Computed values

When a neutral N vacancy (VN) (site 5 of 5) in Nb5WCN5 (No. 8) (36-atom simulation cell) is calculated with r2SCAN+SOC, the density of electronic states g(E) within roughly 0.4 eV on either side of the Fermi level is 0.256 states/eV per atom.
We ran HSE12s on a La5IrGa2(0 1 0) slab (No. 55) (12.1 Å slab) (remark: doubtful: it includes the strain energy of another functional's geometry) and found that its surface energy per unit area is 0.82 J/m^2.
We ran LDA on a neutral I vacancy (VI) (site 2 of 2) in MoTlOI4 (No. 1) (28-atom cell, chemical potentials of the pure elements) (remark: not the ground state; doubtful: it includes the strain energy of another functional's geometry) and found that its ΔEf is 2.27 eV.
We ran r2SCAN on Nb3Ru4Ga (R-3m) and found that its length of lattice vector a is 4.385 angstrom and its c-axis length is 21.84 angstrom.
We ran HSE06+D3(BJ) on a neutral In vacancy (site 6 of 7) in In7GaTe2Se6 (P3m1) (48-atom cell) (remark: doubtful) and found that its total magnetization of the cell is 0.500 μ_B and its largest local spin magnetic moment μ_spin is 0.037 μ_B.
We ran HSE06 on a neutral Ga vacancy (VGa) in NbZn2Ga (No. 123) (32-atom cell, chemical potentials of the pure elements) (remark: doubtful: it includes the strain energy of another functional's geometry) and found that its ΔEf is 2.33 eV.
When a Zn atom occupying a Co lattice site (ZnCo) in TaIrCo4 (No. 216) (substitution level 1/16) is calculated with PBEsol, the length of lattice vector a is 6.598 angstrom, the ⟨dNN⟩ (dopant site, 6-fold coordination) is 2.360 angstrom and the per-atom volume change ΔV/V0 is 0.611 %.
When a neutral O vacancy (VO) (site 3 of 4) in willemite-type zinc germanate (42-atom cell, chemical potentials of the pure elements) is calculated with HSE06, the ΔEf is 3.98 eV.
When a neutral In-on-Ga antisite defect (InGa) in InGaAl2P4 (No. 25) (64-atom simulation cell) is calculated with HSE06, the calculated widest DOS gap near the Fermi level EF is 2.204 eV and the calculated energy gap between occupied and unoccupied states is 2.204 eV.
We ran v2-sregTM on a (110) film of Hf2NbGa (about 7 Å thick, with In for the outermost Ga) and found that its vacuum work function is 4.63 eV.
When a MgCu2Zn4(1 0 1) slab (No. 139) (7.7 Å slab) is calculated with r2SCAN, the surface energy per unit area is 1.29 J/m^2.
When a neutral P vacancy (site 4 of 5) in Ga8P5As3 (R3m) (48-atom cell, from the pure elements) is calculated with r2SCAN, the ΔEf is 3.92 eV.